First-principles data

We ran optB88-vdW//rev-vdW-DF2 on Zn(C₂H₅)₂_ads + MoF₆_ads → Zn(C₂H₅)₂F_ads + MoF₅_ads over Mo(110) (remark: the same calculation in rev-vdW-DF2 missed its lab check; an adsorbed state has a lower form, perhaps behind a barrier; the path may rise further; only an estimate, as no saddle converged; further bonds break past the saddle) and found that its activation barrier with respect to the separately adsorbed reactants is 0.07 eV.
When the reaction Ru(cymene)(chd)* + O* → Ru(cyclo[CH2CHCHCHCHCH])(cymene)* + OH* on Ru(10-15) (chd: 1,3-cyclohexadiene, cymene: p-cymene) is calculated with rev-vdW-DF2 (remark: this method missed its lab check; the barrier may be far too high, as the path may not begin at the reactant's lowest pose), the activation barrier with respect to the separately adsorbed reactants is 1.33 eV.